{"formula": "Bi14WO24", "sg": "P1", "xc": "HSE", "ΔHf [eV atom⁻¹]": -1.24}